Calculated properties

r2SCAN run on Ga₂Zn₃Si₃N₈ (space group Cmm2, no. 35), aluminum at the zinc position (4-fold site), substituted fraction x = 1/6 (remark: doubtful) finished: net spin magnetic moment per cell = 0.408 Bohr magnetons, largest single-site spin moment (m_max) = 0.020 Bohr magnetons
HSE06 run on indium copper oxide (InCu₃O₂) (space group Cmce, no. 64) finished: theoretical Eg = 0.00 eV
PBEsol run on calcium magnesium carbide (Ca₃MgC₆) (space group Pm, no. 6) finished: total (electronic + ionic) dielectric constant = 12.3
r²SCAN+rVV10 run on lanthanum cobalt germanide (LaCoGe₃) (space group I4mm, no. 107), (100) surface plane, 8.6 Å thick layer finished: specific surface energy = 1.27 J/m^2
r2SCAN run on ScIrBi intermetallic (space group F4̄3m, no. 216), neutral argon in an interstitial position, cell size N_atoms = 24 finished: density of states within about 0.4 eV of the Fermi energy = 0.699 states/eV per atom
PBE0-1/3 run on Al₄InBAs₆ (space group P3m1, no. 156), tin at the arsenic position (site 4 of 6), substituted fraction x = 1/24 (remark: doubtful) finished: net spin magnetic moment per cell = 0.500 Bohr magnetons, largest single-site spin moment (m_max) = 0.032 Bohr magnetons
PBEsol run on ScPd₅Zn₄ intermetallic (space group P4/mmm, no. 123), (101) surface plane, 9.3 Å thick layer (remark: doubtful) finished: density of states within about 0.2 eV of the Fermi energy = 0.364 states/eV per atom
LAK run on Ga2Al2P3As (space group P1), neutral As-on-P antisite (site 5 of 6), 32-atom cell, from the pure elements (remark: doubtful: it includes the strain energy of another functional's geometry) finished: formation energy = 0.41 eV